DFT results

Calculations on vanadium incorporated on the niobium sublattice (site 2 of 2) in Nb3S6Sn [P6322] (substitution level 1/12) with r2SCAN meta-GGA yield a unit-cell edge length a of 5.812 Å, a cell parameter along the c axis of 14.45 Å, a ⟨dNN⟩ (dopant site, 6-fold coordination) of 2.403 Å and a volume change per atom of -0.742 %.
Calculations on a neutral oxygen self-interstitial in OSc4 [Pm-3m] (cell size N_atoms = 35) with r2SCAN+D3(BJ)-ATM yield a density of electronic states g(E) within roughly 0.4 eV on either side of the Fermi level of 1.265 states/eV per atom.
Calculations on Fe4Ni (10-11) [R-3m] (slab thickness = 8.4 Å) with r2SCAN meta-GGA yield a surface energy per unit area of 2.40 J/m².
Calculations on IrCo3Te8 [C2/m] with rVV10 yield a density of electronic states g(E) within roughly 0.4 eV on either side of the Fermi level of 0.677 states/eV per atom, a Hill shear modulus of 22.84 GPa, a Hill Young's modulus EH of 59.91 GPa and a VRH Poisson's ratio of 0.311.
With DFT (PBEsol), we obtain for BaCa4Zn [P4/mmm] a bulk modulus K of 19 GPa.
Calculations on GaYZn2 (10-10) [P63/mmc] (slab thickness = 3.7 Å) with r2SCAN meta-GGA yield an E_vac − EF of 3.36 eV.
With SevenNet-l3i5 (machine-learned potential), we obtain for Ba3LaSr4Zn2 [Amm2] a Hill shear modulus of 8.09 GPa, a Hill Young's modulus EH of 20.25 GPa, a maximum zone-centre vibrational frequency of the computational cell of 113.2 1/cm, a ΔE_mix vs. I4/mmm Ba2Sr2Zn and I4/mmm La2Sr2Zn of 17.06 meV per atom, a VRH Poisson's ratio of 0.252 and a polycrystalline longitudinal sound velocity of 2.569 km/s.
Calculations on yttrium incorporated on the hafnium sublattice in ordered Hf0.5Zr0.5Zn2 [F-43m] (substitution level 1/4) with r2SCAN+rVV10 yield a density of electronic states g(E) within roughly 0.4 eV on either side of the Fermi level of 0.873 states/eV per atom.
With optPBE-vdW, we obtain for Br6Ca2Mn [C2/m] a calculated E_gap of 1.82 eV.
Calculations on Cs3VO2S2 [Imm2] with PBEsol+U yield a hole effective mass mh* harmonically averaged over directions of 3.810 mₑ.
Calculations on a neutral vacant uranium site in rock-salt AsU (cell size N_atoms = 32) with DFT-LDA yield a density of electronic states g(E) within roughly 0.4 eV on either side of the Fermi level of 2.951 states/eV per atom, a spin polarization near the Fermi level of 70.30 % and a highest spin magnetic moment among all atomic sites of 1.804 Bohr magnetons.
Calculations on a neutral vacant iron site in Co4FeZr [F-43m] (cell size N_atoms = 24) with vdW-DF-cx yield a density of electronic states g(E) within roughly 0.4 eV on either side of the Fermi level of 1.318 states/eV per atom, a spin polarization near the Fermi level of -61.05 %, a cell spin magnetic moment of 27.5 Bohr magnetons and a highest spin magnetic moment among all atomic sites of 2.839 Bohr magnetons.